Simulation summary

- Cu2CoGeS4 [I-42m], Ag substituting for Cu, 1 in 8: LDA (remark: not the ground state) net spin magnetic moment per cell 11.96 μB, maximum atom-resolved spin moment 2.146 μB